Computed values

When rhombohedral Na2LaInCl6 (R3) is calculated with r²SCAN+rVV10 shifted to the HSE06 gap, the lowest photon energy with direct absorption coefficient α_dir ≥ 1 μm⁻¹ is 4.59 eV, the calculated absorption threshold measured from the band-gap energy is 0.01 eV, the lowest photon energy with direct absorption coefficient α_dir ≥ 10 μm⁻¹ is 4.72 eV, the coefficient of direct absorption for 589 nm light is 0.00 per μm and the ideal PCE at 0.5 μm absorber thickness (direct transitions only) is 0.0 %.
When trigonal Ca10(AsO4)6Se (P-3) is calculated with r²SCAN shifted to the HSE06 gap, the lowest photon energy with direct absorption coefficient α_dir ≥ 1 μm⁻¹ is 4.63 eV, the calculated absorption threshold measured from the band-gap energy is 0.43 eV, the lowest photon energy with direct absorption coefficient α_dir ≥ 10 μm⁻¹ is 5.89 eV, the coefficient of direct absorption for 589 nm light is 0.00 per μm and the ideal PCE at 0.5 μm absorber thickness (direct transitions only) is 0.0 %.
When monoclinic C7H6N2 (P2_1) is calculated with r²SCAN+rVV10 shifted to the HSE06 gap, the lowest photon energy with direct absorption coefficient α_dir ≥ 1 μm⁻¹ is 4.39 eV, the calculated absorption threshold measured from the band-gap energy is 0.17 eV, the lowest photon energy with direct absorption coefficient α_dir ≥ 10 μm⁻¹ is 4.39 eV, the coefficient of direct absorption for 589 nm light is 0.00 per μm and the ideal PCE at 0.5 μm absorber thickness (direct transitions only) is 0.0 %.
When triclinic Sb6O5F8 (P1) is calculated with r²SCAN+rVV10 shifted to the HSE06 gap, the lowest photon energy with direct absorption coefficient α_dir ≥ 1 μm⁻¹ is 4.39 eV, the calculated absorption threshold measured from the band-gap energy is 0.07 eV, the lowest photon energy with direct absorption coefficient α_dir ≥ 10 μm⁻¹ is 4.98 eV, the coefficient of direct absorption for 589 nm light is 0.00 per μm and the ideal PCE at 0.5 μm absorber thickness (direct transitions only) is 0.0 %.
When layered LiRhO2 (R-3m) is calculated with r²SCAN shifted to the HSE06 gap, the lowest photon energy with direct absorption coefficient α_dir ≥ 1 μm⁻¹ is 3.39 eV, the calculated absorption threshold measured from the band-gap energy is 0.03 eV, the lowest photon energy with direct absorption coefficient α_dir ≥ 10 μm⁻¹ is 3.57 eV, the coefficient of direct absorption for 589 nm light is 0.00 per μm and the ideal PCE at 0.5 μm absorber thickness (direct transitions only) is 1.7 %.
When monoclinic Lu2NCl3 (C2/m) is calculated with r²SCAN+rVV10 shifted to the HSE06 gap, the lowest photon energy with direct absorption coefficient α_dir ≥ 1 μm⁻¹ is 3.92 eV, the calculated absorption threshold measured from the band-gap energy is 0.80 eV, the lowest photon energy with direct absorption coefficient α_dir ≥ 10 μm⁻¹ is 4.68 eV, the coefficient of direct absorption for 589 nm light is 0.00 per μm and the ideal PCE at 0.5 μm absorber thickness (direct transitions only) is 0.1 %.
When trigonal RbCaSbCl6 (P312) is calculated with r²SCAN shifted to the HSE06 gap+SOC, the lowest photon energy with direct absorption coefficient α_dir ≥ 1 μm⁻¹ is 4.06 eV, the calculated absorption threshold measured from the band-gap energy is 0.00 eV, the lowest photon energy with direct absorption coefficient α_dir ≥ 10 μm⁻¹ is 4.17 eV, the coefficient of direct absorption for 589 nm light is 0.00 per μm and the ideal PCE at 0.5 μm absorber thickness (direct transitions only) is 0.0 %.
When monoclinic K2Li2NpO4 (C2/m) is calculated with r²SCAN shifted to the HSE06 gap, the lowest photon energy with direct absorption coefficient α_dir ≥ 1 μm⁻¹ is 4.56 eV, the calculated absorption threshold measured from the band-gap energy is 0.98 eV, the lowest photon energy with direct absorption coefficient α_dir ≥ 10 μm⁻¹ is 4.61 eV, the coefficient of direct absorption for 589 nm light is 0.00 per μm and the ideal PCE at 0.5 μm absorber thickness (direct transitions only) is 0.1 %.